crystal  space group  case  theory  remark  result
Al₂BiLaO₆  I4̄2m  +1.5% axial strain in the [100] direction  DFT-PBEsol  doubtful  hole mass (harmonic mean over directions) 1.337 m_e
SnPbBr₂I₂  Pm  -  rev-vdW-DF2  -  volume 38 Å³/atom